First-principles data

optB88-vdW//rev-vdW-DF2 gives NH2 adsorbed on Ru/Si-terminated CsCl-type RuSi(110) precovered with 14.4 Si per nm² (0.97 nm² cell) (remark: the same calculation in rev-vdW-DF2 missed its lab check on clean surfaces; the surface itself rearranges) a reaction energy of formation from gaseous NH3 and gaseous H2 of -0.68 eV and a change in adsorption energy relative to the clean surface (positive = weaker binding) of -0.32 eV.

r2SCAN+rVV10//rev-vdW-DF2 predicts that SiH2Cl on the Ni/Si-terminated (111) surface of NiSi at an initial CO coverage of 8.6 nm⁻² (1.16 nm² cell) (remark: the same calculation in rev-vdW-DF2 missed its lab check on clean surfaces; the layer rearranges into a higher form than its reference, and a lower one may exist) has a formation energy relative to SiH4(g), HCl(g) and H2(g) of -1.06 eV and a change in adsorption energy relative to the clean surface (positive = weaker binding) of 0.82 eV.